Q: What does DD-PBE0 + transition-state theory with r2SCAN prefactors give for an O vacancy in amorphous InGaZnO4 of low density (5.53 g/cm³) (168-atom sample no. 7) (remark: a learned potential made the glass; not checked against measurements)?
A: The log10(D [cm²/s]) (q = +2, T = 100 °C) is -24.2, the log10(D [cm²/s]) (q = +2, T = 200 °C) is -19.2, the log10(D [cm²/s]) (q = +2, T = 300 °C) is -15.9 and the log10(D [cm²/s]) (q = +2, T = 400 °C) is -13.7.